[hybrid DFT (HSE06)] tetragonal Al2GeTe in I-42d, tetragonal: computed least direct gap = 1.63 eV, computed band gap with spin-orbit coupling = 1.47 eV